crystal  space group  system  functional  remark  net magnetization [μ_B/atom]  measured
InCoI3  C2/m  same cell size and shape as InMnI3  rev-vdW-DF2  -  0.60  -
TiMnCo6  P4/mmm  (001) in-plane biaxial strain of +0.5%  DFT (LDA)  -  0.03  -
PdCrS4  P2/m  -  r2SCAN+rVV10  -  0.41  -
manganese dihydride  I4/mmm  under 5 GPa pressure  DFT-HSE06  not the ground state  0.00  -
MnFeZn4  Immm  -  HISS  -  1.09  -
NbCo2  P6_3/mmc  -1.5% uniaxial strain parallel to [0001]  DFT-r2SCAN  -  0.86  -
Ba2Fe2OSe2Br2  I4/mmm  -  DFT-r2SCAN  -  0.87  -
NpAu2Sn2  I4/mmm  -  DFT (LDA)  not the ground state  0.85  -
ε-iron carbide  -  -  DFT (LDA)  -  1.33  Fe3C (cementite, Pnma): saturation moment per atom = 1.2 μB (291 K, average per Fe atom at 18 C)
D019 WCo3  -  -  optB86b-vdW  -  0.18  -
Co2NiCu2  C2/m  +1% uniaxial strain parallel to [010]  DFT-PBEsol  -  0.73  -
Mn2Pd3Ni  C2/m  -  optPBE-vdW  -  1.54  -
Cu3Co4Si  I4/mmm  -  DFT (LDA)  -  0.38  -
YMnPdGe2  I-4m2  -  DFT (LDA)  -  0.61  -
diiron nitride  P-31m  -  WC  -  0.88  Fe2N (ζ, Pbcn): saturation moment per atom = 0.033 μB
Au4CoSn2S7  C2  -  DFT-PBEsol  not the ground state  0.21  -
Ta2RuCo  P4/mmm  -  WC  -  0.00  -
MnFe14Si  Cmmm  +2.25% uniaxial strain along [100], other dimensions held  SOGGA  -  1.88  -
Mn2CuAu3  Cmmm  -  DFT-r2SCAN  -  0.00  -
B27 iron monoboride  -  -  r2SCAN+SOC  -  1.02  saturation moment per atom = 0.56 μB (extrapolated to 0 K)
CoAu7  I4/mmm  -  DFT-HSE06  -  0.00  -
CoNi2Pd  P4/mmm  same cell size and shape as CoPt2Pd  DFT-PBEsol  -  0.87  -
Eu2BiSb2  Immm  under 1 GPa pressure  DFT-r2SCAN  -  2.73  -
Zr2FeIr  P4/mmm  collinear up-up-down state  DFT-PBEsol  -  0.10  -